First-principles data

InTaF8 [P-1] | r2SCAN+rVV10 | E_form: -3.21 eV per atom
Ba2MoN2 [I-4] | r2SCAN meta-GGA (remark: the magnetic order is undecided) | magnetization M: 0.02 μ_B/atom
hexagonal nickel monophosphide [No. 194] | r2SCAN+rVV10 | E_form: -0.44 eV per atom
orthorhombic metaboric acid [No. 19] | r2SCAN+rVV10 | elastic shear modulus: 84 GPa | Young modulus: 186 GPa
trigonal W₂MnBa₄LiO₁₂ [No. 156] | r2SCAN+U | elastic shear modulus: 55 GPa | Young modulus: 140 GPa
orthorhombic CuSrO [No. 63] | r2SCAN meta-GGA | E_form: -1.96 eV per atom
tetragonal Be₄P₂Te [No. 119] | r2SCAN+rVV10 | volume per atom: 15.5 A^3/atom
Gd3O4 [P-3m1] | PET-OMat, harmonic, on a structure that the potential relaxed and DFT didn't | MLIP-predicted lowest ω_opt(Γ) (< 0 if imaginary): 7 cm⁻¹ | ML-potential frequency of the top Gamma-point phonon excluding the LO shift: 536 cm⁻¹ | minimum phonon frequency over cell-doubling q-points with a machine-learned interatomic potential (negative values denote imaginary frequencies): 3 cm⁻¹ | highest phonon wavenumber calculated with a machine-learning force field: 561 cm⁻¹